Calculated properties

Compound, Symmetry, Case, Functional, Remark, Substitution energy E_sub [eV]
SiGe5N8, Cc, "S substituting for N (site 6 of 8), 1 in 16", PBEsol, -, 2.37
rutile-type nickel difluoride, -, "chromium dopant on a nickel site (CrNi), 1 in every 8 substituted", BLYP, not the ground state; doubtful: it includes the strain energy of another functional's geometry, -2.38
Y2TaNbO8, C2, "Zr substituting for Y (site 2 of 2), 1 in 4", PET-OMat-S (machine-learned potential), -, 1.52
TiNbInC, P-6m2, "nitrogen dopant on a carbon site (NC), 1 in every 8 substituted", r2SCAN, doubtful: it includes the strain energy of another functional's geometry, -1.24
TaMoS2Se2, P3m1, "I substituting for S (next to 3 Ta), 1 in 8", optB88-vdW, -, 0.69
layered α-lithium metaaluminate, -, "lead dopant on an aluminum site (PbAl), -0.75% (0001) biaxial strain ({111} of the parent cubic lattice), 1 out of 7 replaced", PET-OMat-S+D3(BJ) (machine-learned potential), -, 10.22
In2Ga5P7, Imm2, "lead dopant on an indium site (PbIn), 1 in every 4 substituted", PET-OMat-S (machine-learned potential), -, 1.38
Ga2AlAs3, Imm2, "bismuth dopant on an arsenic site (BiAs) (next to 1 Al and 3 Ga), +0.75% (001) epitaxial strain, dopant fraction 1/15", r2SCAN, doubtful: it includes the strain energy of another functional's geometry, 1.35
Li2Sn5, P4/mbm, "gallium dopant on a lithium site (GaLi), 1 in every 8 substituted", PET-MAD-S 1.6 (machine-learned potential), -, 1.31
ordered Ga0.75Al0.25As, P3m1, "tin dopant on an aluminum site (SnAl), 1 in every 4 substituted", PBE, -, 1.40
BST 50/50, Amm2, "zirconium dopant on a titanium site (ZrTi), 1 in every 6 substituted", PET-OMat-S (machine-learned potential), -, -0.80
Cu2CoSnS4, I-42m, "Fe substituting for Co, 1 in 4", WC, doubtful: it includes the strain energy of another functional's geometry, -0.27
Au5Sn, R32, "In substituting for Sn, 1 in 4", PBE, doubtful: it includes the strain energy of another functional's geometry, -0.15
Cu2ZnGeSe4, I-4, "B substituting for Zn, 1 in 4", PET-OMat-S (machine-learned potential), -, 2.34
Al3Sb2As, P3m1, "Sn substituting for Al (next to 1 As and 3 Sb), 1 in 12", PBE+D3, doubtful: it includes the strain energy of another functional's geometry, 1.11
ilmenite-type zinc metagermanate, R-3, "indium dopant on a zinc site (InZn), 1 in every 8 substituted", PET-OMat-S+D3(BJ) (machine-learned potential), -, 0.50
ordered Mo0.5W0.5N, P3m1, "oxygen dopant on a nitrogen site (ON) (site 2 of 4), 1 in every 16 substituted", PBE, -, -0.23
Al2CTe, R3m, "Ga substituting for Al (4-fold site), 1 in 32", PET-OMat-S (machine-learned potential), -, 0.48
TiSn2Se6, P-3m1, "gallium dopant on a tin site (GaSn), 1 in every 8 substituted", LDA, doubtful: it includes the strain energy of another functional's geometry, 0.10
1T-SnSe2, P-3m1, "Cl substituting for Se, 1 in 18", MACE-MPA-0+D3(BJ) (machine-learned potential), -, -1.12
low cristobalite (silicon(IV) oxide), -, "boron dopant on a silicon site (BSi), 1 in every 8 substituted", MACE-MPA-0 (machine-learned potential), -, 3.68
Mo2SSeTe2, P3m1, "iron dopant on a molybdenum site (FeMo) (next to 6 Te), 1 in every 8 substituted", LAK, doubtful: it includes the strain energy of another functional's geometry, 1.97
In2Al2AsSb3, R3m, "lead dopant on an indium site (PbIn) (site 1 of 2), 1 in every 8 substituted", PET-OMAD-S (machine-learned potential), -, 0.76
Cu2SeBr, R3m, "Cl substituting for Br, 1 in 7", PBEsol, -, -0.12